Simulation summary

The reaction Zr-O + HBr → Zr-Br + H-O of one molecule with one Zr-O bond in non-crystalline Zr2Al2O7 (3-bond average, typical sites) was studied in PBE0-D3(BJ) on r2SCAN+rVV10 geometries (remark: the same calculation in r2SCAN+rVV10 missed its lab check on reaction energies; a learned potential made the glass; the search is unsure in glasses with a metal; at some sites the attacked bond doesn't fully break), where its reaction energy (from the free gas and the empty glass, negative if favourable) equals 2.45 eV.
Within rev-vdW-DF2, an ordered monolayer of the phosphonic acid C8H19O3P (R-PO(OH)2 → RPO3H* + ½ H2, R = octyl) on (110) face of bare copper (packing density 4.46 molecules/nm², 2 per supercell) (remark: this kind of calculation missed its lab check; such tilts were far too large) is found to have a mean tilt of the tails from the surface normal of 42 degrees.
Within DD-PBE0 on HSE06 geometries, zirconium on the hafnium site complexed with a vacant oxygen site in polar orthorhombic hafnium(IV) oxide (Pca21) (charge +1, spin 1/2, on the O site with 3 Hf at a mean 2.10 Å, about C1 symmetry, nucleus: O with 3 Hf at 2.13 to 2.27 Å and 1 Zr at 2.16 Å, 2.16 Å from the atom with the most spin) (remark: the electron may be partly the host's own) is found to have an isotropic ¹⁷O hyperfine coupling a of -13.5 MHz, an axial ¹⁷O hyperfine coupling b (A∥ = a + 2b) of -2.14 MHz, a quadrupole coupling eQVzz/h of ¹⁷O of -1.21 MHz and a net spin on the atom (in its Voronoi cell) of 0.014 electrons.
An O atom (neighbours Ga at 1.85 Å (which has 4 O), Ga at 1.87 Å (4 O), In at 2.12 Å (5 O); 2.42 Å from the defect) at an O vacancy (charge +2; the missing O was bonded to 2 In and 1 Ga; nearest metals Ga at 2.1 Å, In at 2.2 Å, In at 2.3 Å, In at 3.2 Å and Zn at 3.3 Å) in a-In–Ga–Zn–O with cation ratio In:Ga:Zn = 3:1:1 (broadening of 1 eV, energy axis shifted so the ZnO peak matches experiment) was studied in LAK with a full core hole on r2SCAN geometries (remark: not checked against measurements; a learned potential made the glass; includes a lasting rearrangement of the glass), where its peak cross-section of the O K-edge absorption (the only peak) equals 1.10 Mb.
Within r2SCAN on r2SCAN+rVV10 geometries, the reaction Ge-Ge + NH3 → Ge-NH2 + H-Ge of one molecule with one Ge-Ge bond in non-crystalline GeSe (3-bond average, typical sites) (remark: the same calculation in r2SCAN+rVV10 missed its lab check on reaction energies; a learned potential made the glass; many such bonds gave no path; at some sites the attacked bond doesn't fully break; at some sites it includes a lasting rearrangement of the glass) is found to have a reaction energy (from the free gas and the empty glass, negative if favourable) of 1.99 eV.
Within PBEsol on HSE06 geometries, iron on the gallium site complexed with sulfur on the oxygen site in monoclinic gallium sesquioxide (charge +2, spin 5/2, on the O site with 3 Ga at a mean 1.91 Å and the Ga site with 6 O at a mean 2.00 Å, about C1 symmetry, nucleus: Ga with 4 O at 1.84 to 1.86 Å, 3.37 Å from the atom with the most spin) is found to have a net spin on the atom (in its Voronoi cell) of 0.011 electrons.
the P adsorbate on a stepped Ru(10-15) slab (phosphorus in the energetically favored site, area density 1.0 nm⁻²) was studied in rev-vdW-DF2, where its vibrational frequency of P in the fixed host (lowest of three modes) equals 190 cm⁻¹, its vibrational frequency of P in the fixed host (middle of three modes) equals 235 cm⁻¹ and its vibrational frequency of P in the fixed host (highest of three modes) equals 298 cm⁻¹.
A B atom (in BCl2; bonded to 2 Cl, and to O of the surface) of reacted BCl3 (split into BCl2 (on O) and Cl (on In)) on clean In2O3(111) (bixbyite, space group Ia-3) (θ = 0.56 nm⁻²) was studied in r2SCAN ΔSCF on r2SCAN+rVV10 geometries (remark: not checked against measurements; other products may be lower), where its core-level B 1s binding-energy shift (relative to B bonded to 3 Cl in gaseous BCl3) equals -2.10 eV, its initial-state part of the B 1s shift (relative to B bonded to 3 Cl in gaseous BCl3) equals -0.99 eV and its final-state (screening) part of the B 1s shift (relative to B bonded to 3 Cl in gaseous BCl3) equals -1.11 eV.
Zn-substituted GaSb (F-43m, 1.56% Zn occupancy on the Ga site, 2.7×10²⁰ cm⁻³) (periodically repeated neutral impurity, at the pure host's r2SCAN+rVV10 lattice constants, SOC not included) was studied in LAK on r2SCAN geometries (remark: the same calculation in HSE06 missed its lab check), where its computed change in the band gap on doping (between the host-like band edges) equals -0.013 eV.
Within rev-vdW-DF2, the reaction CoH(PF3)4* → Co(PF3)4* + H* on Co/Si-terminated CoSi(100) precovered with 12.8 Si per nm² (1.56 nm² cell) (remark: this method missed its lab check on clean surfaces' barriers; no saddle was found on the path) is found to have an energy of the proposed path's top above the adsorbed reactant of 0.43 eV, an energy of the proposed path's top above the separately adsorbed products of 1.40 eV and an energy of the proposed path's top relative to the gas-phase reactant of -0.26 eV.
the Ti_Ni defect at the Σ9 (221)[1-10] symmetric tilt GB in CsCl-type NiAl (1.35 at/nm² of solute) was studied in r2SCAN + Landauer transport (remark: this method missed its lab check on pure metals' clean boundaries; a lower structure may exist; may not be converged), where its specific resistance added to the clean boundary's equals 0.020 fΩ m², its specific resistance equals 1.13 fΩ m², its mean electron reflection probability equals 54.6 % and its Landauer conductance per area equals 0.4820 ×10¹⁵ S/m².
the aqueous-phase oxidation of SiH2(GeH3)-GeH3 (a cluster representing SiGe) at the Si-Ge bond by the HO2⁻ ion (1 extra explicit H2O, etchant concentration 1 mol/L, multi-step oxidative route) was studied in r2SCAN-D4/SMD//B3LYP-D4 (remark: this method missed its lab check; with so few waters the separated reactants lie too high, so the etchant seems too reactive), where its Gibbs energy of the reactant complex relative to the separated reactants (25 °C) equals 28.6 kJ/mol, its Gibbs energy of the first transition state relative to the separated reactants (Si-O forms, 25 °C) equals 30.4 kJ/mol, its Gibbs energy of the intermediate relative to the separated reactants (adduct, 25 °C) equals -2.9 kJ/mol, its Gibbs energy of the second transition state relative to the separated reactants (Ge-O forms, Si-Ge breaks and O-O breaks, 25 °C) equals 0.5 kJ/mol and its Gibbs energy of the product complex relative to the separated reactants (25 °C) equals -415.6 kJ/mol.